Simulation summary

Cs2Li4ReO6 (space group P-3m1)
functional: LDA+U
net magnetic moment: 0.07 μB per atom

TiRuO3 (space group R-3m)
functional: AM05+U+SOC
net magnetic moment: 0.00 μB per atom

HfTiCoIn (space group P4mm), +1% uniaxial strain along [110]
functional: DFT (r2SCAN)
net magnetic moment: 0.36 μB per atom

NiOBr (space group Pmmn)
functional: r2SCAN+rVV10
net magnetic moment: 0.33 μB per atom

VCrMnGe (space group F-43m), -3.6% uniaxial strain along [110], other dimensions held
functional: DFT-PBEsol
remark: doubtful
net magnetic moment: 0.46 μB per atom

Ce2CuAuO2S2 (space group P21/m)
functional: DFT-PBEsol
net magnetic moment: 0.13 μB per atom

Fe2InN (space group P63/mmc)
functional: hybrid DFT (HSE06)
net magnetic moment: 1.63 μB per atom

VW3S4Te4 (space group P3m1)
functional: TPSS
net magnetic moment: 0.07 μB per atom

MnAl (space group Pm-3m), spins up-up-down-down
functional: HISS
net magnetic moment: 0.00 μB per atom

BaMnAs (space group P4/nmm)
functional: rev-vdW-DF2
net magnetic moment: 0.61 μB per atom

TiMnRuAl (space group F-43m), spins up-up-down-down
functional: mBEEF
net magnetic moment: 0.00 μB per atom

BaMn2Ge2 (space group I4/mmm), spins alternating (001) planes
functional: vdW-DF2
net magnetic moment: 0.00 μB per atom

Fe5Pt4Ni4 (space group I4/m), at 4 GPa
functional: DFT (r2SCAN)
net magnetic moment: 1.49 μB per atom

W2VS4Se2 (space group P3m1), spins ferromagnetic
functional: HSE06+D3(BJ)
net magnetic moment: 0.11 μB per atom

OsAs6O12 (space group R-3)
functional: rev-vdW-DF2
net magnetic moment: 0.10 μB per atom

NbMn2Te6 (space group C2/m), +0.8% biaxial strain in the (010) plane
functional: hybrid DFT (HSE06)
net magnetic moment: 0.68 μB per atom

VCo (space group Pm-3m)
functional: HSE03
net magnetic moment: 1.01 μB per atom

Fe3Pt2Pd3 (space group P-4m2)
functional: revTPSS
net magnetic moment: 1.38 μB per atom

Hf3MnPd12 (space group P4/mmm), +4.5% shear strain between [001] and [110]
functional: hybrid DFT (HSE06)
net magnetic moment: 0.30 μB per atom

Hf2VS5Te (space group P3m1)
functional: PBEsol+SOC
net magnetic moment: 0.13 μB per atom

CsVSb (space group P4/nmm)
functional: TASK
net magnetic moment: 0.00 μB per atom

CsMnC3N3 (space group Fm-3m), -2.25% uniaxial strain along [111]
functional: DFT-PBEsol
net magnetic moment: 0.12 μB per atom

CsCl-type CoSi (space group Pm-3m), spins alternating (111) planes
functional: MN15-L
net magnetic moment: 0.00 μB per atom

AgMn2SbTe4 (space group I-42m), on the lattice of AgCu2SbTe4
functional: DFT-PBEsol
net magnetic moment: 1.04 μB per atom